First-principles data

c-boron nitride by r2SCAN+rVV10 (remark: doubtful: it includes the strain energy of another functional's geometry) => energy relative to the P63/mmc structure 22.18 meV/atom